Computed values

| Crystal | Symmetry | Case | Theory | a-axis length [angstrom] | c [angstrom] | Mass density [g cm⁻³] | avg. NN distance r_NN [angstrom] | d_min(In–first shell) [angstrom] | Maximum first-shell bond length around indium [angstrom] |
|---|---|---|---|---|---|---|---|---|---|
| Ag₆InSn | P4/mmm | uniaxial strain ε = +1% along [001] | PBEsol | 4.138 | 8.398 | 10.17 | 2.926 | 2.926 | 2.938 |